DFT results

## Y2LaInO (space group P4/mmm)
DFT-PBEsol results
lowest optical phonon at the zone centre (negative if imaginary): 82.59 cm⁻¹
resistivity from phonons at 300 K (in the basal plane): 25.82 μΩ cm
electron-phonon coupling constant λ: 0.367
electrons' mean free path at 300 K: 6.481 nm